Computed values

crystal, space group, method, result
Sn2NiFeV2, I-42d, r2SCAN meta-GGA, Debye temperature (elastic) 366.2 K
BiSc2Te, C2/m, GGA-PBEsol, Debye temperature (elastic) 251.6 K
RhWTi2, P4/mmm, GGA-PBEsol, Debye temperature (elastic) 367.9 K
Au4Ba3, Immm, GGA-PBEsol, Debye temperature (elastic) 137.5 K
HgPbCdMgSe4, I-4, GGA-PBEsol, Debye temperature (elastic) 98.83 K; directionally averaged hole effective mass (harmonic mean) 0.892 m_e
Mo6W5Ta, Immm, GGA-PBEsol, Debye temperature (elastic) 405.9 K
TaLuO4, C2/m, GGA-PBEsol, Debye temperature (elastic) 330.6 K
AgPtLa2Mg4, Amm2, GGA-PBEsol, Debye temperature (elastic) 246.2 K
Hg2GeSiP4, I-4, GGA-PBEsol, Debye temperature (elastic) 309.9 K
Sn2VBaF8, P-1, GGA-PBEsol, Debye temperature (elastic) 243.6 K
WRh2Cu, I4/mmm, GGA-PBEsol, Debye temperature (elastic) 406.7 K
HgCdAgBSe4, I-4, PET-MAD-S 1.6 (machine-learned potential), Debye temperature (elastic) 208.7 K
CoRhMnSi, F-43m, GGA-PBEsol, Debye temperature (elastic) 477.7 K
Al3PtRu2, Cmmm, GGA-PBEsol, Debye temperature (elastic) 491.3 K
PbSnBe2PAs3, P1, MACE-MPA-0 (machine-learned potential), Debye temperature (elastic) 280.5 K
TiAuZnGa, P-1, r2SCAN meta-GGA, Debye temperature (elastic) 323.8 K
CuAu5Ag4, P2/m, EAM (force field), Debye temperature (elastic) 203.4 K
Mg2TeS, Cm, PET-OMAD-S (machine-learned potential), Debye temperature (elastic) 233.5 K
Ag3Au2, C2/m, GGA-PBEsol, Debye temperature (elastic) 203.7 K
NiY3Te, P2_1/m, MACE-MPA-0 (machine-learned potential), Debye temperature (elastic) 231.8 K
WRu2Pt, Cmcm, r2SCAN meta-GGA, Debye temperature (elastic) 454.9 K
Pd4PtNb, Cmmm, r2SCAN meta-GGA, Debye temperature (elastic) 333.2 K
La4PdPS2, P2/m, GGA-PBEsol, Debye temperature (elastic) 268.7 K
SnInPt2Ba, P2_1/m, GGA-PBEsol, Debye temperature (elastic) 154.6 K
Zr3S, Cmcm, GGA-PBEsol, Debye temperature (elastic) 364.8 K
MoV2Si, Ama2, GGA-PBEsol, Debye temperature (elastic) 599.0 K
Al4CuCo3, P2/m, GGA-PBEsol, Debye temperature (elastic) 547.0 K
Cd4Sr3BaSb4Br4, Pm, PET-MAD-S 1.6 (machine-learned potential), Debye temperature (elastic) 166.2 K
V3Ti2Si4, P2_1/c, GGA-PBEsol, Debye temperature (elastic) 682.7 K
Cu3Ti4, P6/mmm, GGA-PBEsol, Debye temperature (elastic) 403.7 K
AlGa2Sc4BN8, P1, PET-MAD-S 1.6 (machine-learned potential), Debye temperature (elastic) 666.3 K
Y4Sb3Te, Cmmm, PET-OMat-S (machine-learned potential), Debye temperature (elastic) 253.1 K